{"compound": "boron replacing silicon at the interface between PtSi(001) and Si(001)", "system": "0.84×10¹⁴ per cm²", "method": "r2SCAN meta-GGA", "remark": "another sort of site lies lower; an idealized interface; this method failed its lab check", "energy relative to the main interface site (in place of Si, in the interior of PtSi) [eV]": 1.01}
{"compound": "interfacial phosphorus impurity on silicon lattice sites, Sc3Si5(11-20) on Si(001)", "system": "1.12×10¹⁴ per cm²", "method": "r2SCAN meta-GGA", "remark": "an idealized interface; this method failed its lab check", "energy relative to the main interface site (in place of Si, in the interior of Sc3Si5) [eV]": 0.48}
{"compound": "Sb in place of Ge or Si at the interface of Ge on Si(111)", "system": "1.95×10¹⁴ per cm²", "method": "r2SCAN meta-GGA", "energy relative to the main interface site (in place of Si, in the interior of Si) [eV]": -0.03, "energy relative to the main interface site (in place of Si, in the sixth atomic layer of Si) [eV]": -0.02, "energy relative to the main interface site (in place of Si, in the third atomic layer of Si) [eV]": 0.00, "energy relative to the main interface site (in place of Si, in the second atomic layer of Si) [eV]": 0.05, "energy relative to the main interface site (in place of Si, in the first atomic layer of Si) [eV]": 0.03, "energy relative to the main interface site (in place of Ge, in the second atomic layer of Ge) [eV]": 0.14}
{"compound": "Au(001) contact on InP(001) with P replaced by Se at the interface", "system": "1.43×10¹⁴ per cm²", "method": "HSE06 hybrid DFT", "remark": "a lone dopant may differ; an idealized interface; the same calculation in r2SCAN failed its lab check on Si and Ge", "energy relative to the main interface site (in place of P, in the interior of InP) [eV]": 0.84, "energy relative to the main interface site (in place of P, in the fourth atomic layer of InP) [eV]": 0.29, "energy relative to the main interface site (in place of P, in the second atomic layer of InP) [eV]": 0.00}
{"compound": "Te in place of Si at the interface of C49-TiSi2(131) on Si(111)", "system": "1.3×10¹⁴ per cm²", "method": "r2SCAN meta-GGA", "remark": "an idealized interface; this method failed its lab check", "energy relative to the main interface site (in place of Si, in the interior of Si) [eV]": 2.15, "energy relative to the main interface site (in place of Si, in the sixth atomic layer of Si) [eV]": 1.89, "energy relative to the main interface site (in place of Si, in the third atomic layer of Si) [eV]": 0.37, "energy relative to the main interface site (in place of Si, in the first atomic layer of Si) [eV]": 0.00, "energy relative to the main interface site (in place of Si, in the first atomic layer of C49-TiSi2) [eV]": 0.36, "energy relative to the main interface site (in place of Si, in the interior of C49-TiSi2) [eV]": 2.33}
{"compound": "C incorporated on Ge or Si sites at the SiO2/Si0.75Ge0.25(001) heterojunction interface", "system": "1.66×10¹⁴ per cm²", "method": "r2SCAN meta-GGA", "remark": "energies inside the oxide are probably several eV too high; an idealized interface; this method failed its lab check", "energy relative to the main interface site (in place of Ge, in the interior of Si0.75Ge0.25) [eV]": 0.95, "energy relative to the main interface site (in place of Si, in the interior of Si0.75Ge0.25) [eV]": 0.99, "energy relative to the main interface site (in place of Ge, in the sixth atomic layer of Si0.75Ge0.25) [eV]": 0.95, "energy relative to the main interface site (in place of Ge, in the third atomic layer of Si0.75Ge0.25) [eV]": 0.85, "energy relative to the main interface site (in place of Ge, in the second atomic layer of Si0.75Ge0.25) [eV]": 0.24, "energy relative to the main interface site (in place of Si, in the second atomic layer of Si0.75Ge0.25) [eV]": 0.00}
{"compound": "Si0.5Ge0.5/Si(110) heterojunction with Ga on an interfacial Ge or Si site", "system": "1.19×10¹⁴ per cm²", "method": "r2SCAN meta-GGA", "remark": "the alloy is an ordered stand-in", "energy relative to the main interface site (in place of Si, in the second atomic layer of Si0.5Ge0.5) [eV]": 0.00, "energy relative to the main interface site (in place of Ge, in the second atomic layer of Si0.5Ge0.5) [eV]": 0.02, "energy relative to the main interface site (in place of Ge, in the interior of Si0.5Ge0.5) [eV]": -0.02, "energy relative to the main interface site (in place of Si, in the interior of Si0.5Ge0.5) [eV]": -0.04}
{"compound": "Be in place of Al or Ga at the interface of AlAs on GaAs(001)", "system": "1.56×10¹⁴ per cm²", "method": "HSE06 hybrid DFT", "energy relative to the main interface site (in place of Ga, in the interior of GaAs) [eV]": -0.06, "energy relative to the main interface site (in place of Ga, in the fourth atomic layer of GaAs) [eV]": 0.00, "energy relative to the main interface site (in place of Ga, in the second atomic layer of GaAs) [eV]": 0.07, "energy relative to the main interface site (in place of Al, in the interior of AlAs) [eV]": 0.34}
{"compound": "Si/Si0.75Ge0.25(001) heterostructure with Pb replacing an interfacial Ge or Si atom", "system": "1.66×10¹⁴ per cm²", "method": "r2SCAN meta-GGA", "remark": "the alloy is an ordered stand-in", "energy relative to the main interface site (in place of Si, in the interior of Si0.75Ge0.25) [eV]": 0.02, "energy relative to the main interface site (in place of Ge, in the interior of Si0.75Ge0.25) [eV]": 0.02, "energy relative to the main interface site (in place of Si, in the sixth atomic layer of Si0.75Ge0.25) [eV]": 0.01, "energy relative to the main interface site (in place of Ge, in the third atomic layer of Si0.75Ge0.25) [eV]": 0.01, "energy relative to the main interface site (in place of Ge, in the second atomic layer of Si0.75Ge0.25) [eV]": 0.01, "energy relative to the main interface site (in place of Si, in the first atomic layer of Si0.75Ge0.25) [eV]": 0.01}
{"compound": "Ti_Ni substitutional defect at the interface between NiGe(001) and Ge(001)", "system": "1.03×10¹⁴ per cm²", "method": "HSE06 hybrid DFT", "remark": "the contact is strongly strained; an idealized interface; the same calculation in r2SCAN failed its lab check", "energy relative to the main interface site (in place of Ni, in the fifth atomic layer of NiGe) [eV]": 0.00, "energy relative to the main interface site (in place of Ni, in the interior of NiGe) [eV]": 1.32}
{"compound": "interfacial sulfur impurity on silicon lattice sites, MoSi2(001) on Si(110)", "system": "1.59×10¹⁴ per cm²", "method": "r2SCAN meta-GGA", "remark": "the contact is strongly strained; an idealized interface; this method failed its lab check", "energy relative to the main interface site (in place of Si, in the interior of MoSi2) [eV]": 1.67}
{"compound": "Be incorporated on Ga or In sites at the In0.25Ga0.75As/GaAs(001) heterojunction interface", "system": "1.56×10¹⁴ per cm²", "method": "r2SCAN meta-GGA", "energy relative to the main interface site (in place of Ga, in the interior of GaAs) [eV]": 0.09, "energy relative to the main interface site (in place of Ga, in the seventh atomic layer of GaAs) [eV]": 0.08, "energy relative to the main interface site (in place of Ga, in the third atomic layer of GaAs) [eV]": 0.05, "energy relative to the main interface site (in place of Ga, in the first atomic layer of GaAs) [eV]": 0.04, "energy relative to the main interface site (in place of Ga, in the second atomic layer of In0.25Ga0.75As) [eV]": 0.00, "energy relative to the main interface site (in place of In, in the interior of In0.25Ga0.75As) [eV]": 0.02}
{"compound": "Sb substituting for Ge at the Al(001)/Ge(001) interface", "system": "1.55×10¹⁴ per cm²", "method": "r2SCAN meta-GGA", "remark": "an idealized interface; this method failed its lab check", "energy relative to the main interface site (in place of Ge, in the interior of Ge) [eV]": 0.90, "energy relative to the main interface site (in place of Ge, in the sixth atomic layer of Ge) [eV]": 0.64, "energy relative to the main interface site (in place of Ge, in the third atomic layer of Ge) [eV]": 0.31, "energy relative to the main interface site (in place of Ge, in the second atomic layer of Ge) [eV]": 0.13, "energy relative to the main interface site (in place of Ge, in the first atomic layer of Ge) [eV]": 0.00, "energy relative to the main interface site (in place of Al, in the interior of Al) [eV]": 1.20}
{"compound": "TiC(111)/4H-SiC(000-1) contact with interfacial Ge_Si substitution", "system": "3.05×10¹⁴ per cm²", "method": "r2SCAN meta-GGA", "remark": "an idealized interface; this method failed its lab check on Si and Ge", "energy relative to the main interface site (in place of Si, in the interior of 4H-SiC) [eV]": -0.03, "energy relative to the main interface site (in place of Si, in the sixth atomic layer of 4H-SiC) [eV]": -0.03, "energy relative to the main interface site (in place of Si, in the fourth atomic layer of 4H-SiC) [eV]": 0.00, "energy relative to the main interface site (in place of Si, in the second atomic layer of 4H-SiC) [eV]": 0.11}
{"compound": "Pd substituting for Ni at the NiSi(010)/Si(001) interface", "system": "1.69×10¹⁴ per cm²", "method": "r2SCAN meta-GGA", "remark": "an idealized interface; this method failed its lab check", "energy relative to the main interface site (as an interstitial, in the interior of Si) [eV]": 1.89, "energy relative to the main interface site (in place of Ni, in the second atomic layer of NiSi) [eV]": 0.00, "energy relative to the main interface site (in place of Ni, in the third atomic layer of NiSi) [eV]": 0.49, "energy relative to the main interface site (in place of Ni, in the interior of NiSi) [eV]": 0.39}
{"compound": "As in place of Ge at the interface of TiGe2(010) on Ge(001)", "system": "1.24×10¹⁴ per cm²", "method": "r2SCAN meta-GGA", "remark": "the contact is strongly strained; an idealized interface; this method failed its lab check", "energy relative to the main interface site (in place of Ge, in the interior of Ge) [eV]": 1.22, "energy relative to the main interface site (in place of Ge, in the seventh atomic layer of Ge) [eV]": 1.01, "energy relative to the main interface site (in place of Ge, in the third atomic layer of Ge) [eV]": 0.52, "energy relative to the main interface site (in place of Ge, in the first atomic layer of Ge) [eV]": 0.14, "energy relative to the main interface site (in place of Ge, in the first atomic layer of TiGe2) [eV]": 0.00, "energy relative to the main interface site (in place of Ge, in the second atomic layer of TiGe2) [eV]": 0.05}
{"compound": "La_Si substitutional defect at the Si(111)-SiO2 interface, abrupt-interface model", "system": "1.95×10¹⁴ per cm²", "method": "r2SCAN meta-GGA", "remark": "energies inside the insulator are largely the cost of charging the slab; a lone dopant may differ; an idealized interface; this method failed its lab check", "energy relative to the main interface site (in place of Si, in the interior of Si) [eV]": 1.74, "energy relative to the main interface site (in place of Si, in the sixth atomic layer of Si) [eV]": 1.65, "energy relative to the main interface site (in place of Si, in the third atomic layer of Si) [eV]": 1.50, "energy relative to the main interface site (in place of Si, in the first atomic layer of Si) [eV]": 0.79, "energy relative to the main interface site (in place of Si, in the interface) [eV]": 0.00, "energy relative to the main interface site (in place of Si, in the interior of SiO2) [eV]": 2.87}
{"compound": "Be incorporated on Ga or In sites at the In0.5Ga0.5As/InP(001) heterojunction interface", "system": "1.43×10¹⁴ per cm²", "method": "r2SCAN meta-GGA", "energy relative to the main interface site (in place of In, in the interior of In0.5Ga0.5As) [eV]": 0.03, "energy relative to the main interface site (in place of Ga, in the interior of In0.5Ga0.5As) [eV]": -0.01}
{"compound": "Ga in place of Si at the interface of Er3Si5(0001) on Si(111)", "system": "1.3×10¹⁴ per cm²", "method": "r2SCAN meta-GGA", "remark": "a nearly equal site gives another shift; an idealized interface; this method failed its lab check", "energy relative to the main interface site (in place of Si, in the interior of Si) [eV]": 0.84, "energy relative to the main interface site (in place of Si, in the sixth atomic layer of Si) [eV]": 0.67, "energy relative to the main interface site (in place of Si, in the third atomic layer of Si) [eV]": 0.37, "energy relative to the main interface site (in place of Si, in the second atomic layer of Si) [eV]": 0.00, "energy relative to the main interface site (in place of Si, in the first atomic layer of Si) [eV]": 0.19, "energy relative to the main interface site (as an interstitial, in the interface) [eV]": 0.34}
{"compound": "S substituting for Ge or Si at the Ti5Si3(0001)/Si0.5Ge0.5(111) interface", "system": "1.88×10¹⁴ per cm²", "method": "r2SCAN meta-GGA", "remark": "another sort of site lies lower; the contact is strongly strained; a lone dopant may differ; an idealized interface; this method failed its lab check", "energy relative to the main interface site (as an interstitial, in the interior of Ti5Si3) [eV]": -1.69, "energy relative to the main interface site (in place of Si, in the interior of Ti5Si3) [eV]": 1.55}
{"compound": "Mg in place of Ge or Si at the interface of Ge on Si(111)", "system": "1.95×10¹⁴ per cm²", "method": "r2SCAN meta-GGA", "energy relative to the main interface site (in place of Ge, in the second atomic layer of Ge) [eV]": 0.00, "energy relative to the main interface site (in place of Ge, in the interior of Ge) [eV]": -0.06}
{"compound": "Nb substituting for Ni at the NiSi(010)/Si(001) interface", "system": "1.69×10¹⁴ per cm²", "method": "r2SCAN meta-GGA", "remark": "a lone dopant may differ; an idealized interface; this method failed its lab check", "energy relative to the main interface site (as an interstitial, in the interior of Si) [eV]": 2.57, "energy relative to the main interface site (in place of Ni, in the second atomic layer of NiSi) [eV]": 0.00, "energy relative to the main interface site (in place of Ni, in the third atomic layer of NiSi) [eV]": 0.84, "energy relative to the main interface site (in place of Si, in the interior of NiSi) [eV]": 1.12, "energy relative to the main interface site (in place of Ni, in the interior of NiSi) [eV]": 1.03}
{"compound": "interstitial H at the Si0.5Ge0.5/Si(110) interface", "system": "1.19×10¹⁴ per cm²", "method": "HSE06 hybrid DFT", "remark": "the alloy is an ordered stand-in", "energy relative to the main interface site (as an interstitial, in the interior of Si) [eV]": -0.01, "energy relative to the main interface site (as an interstitial, in the interface) [eV]": 0.00, "energy relative to the main interface site (as an interstitial, in the interior of Si0.5Ge0.5) [eV]": 0.02}
{"compound": "Pt(001) contact on GaAs(001) with As replaced by C at the interface", "system": "1.56×10¹⁴ per cm²", "method": "HSE06 hybrid DFT", "remark": "an idealized interface; the same calculation in r2SCAN failed its lab check on Si and Ge", "energy relative to the main interface site (in place of As, in the interior of GaAs) [eV]": 0.89, "energy relative to the main interface site (in place of As, in the fourth atomic layer of GaAs) [eV]": 0.49, "energy relative to the main interface site (in place of As, in the second atomic layer of GaAs) [eV]": 0.00}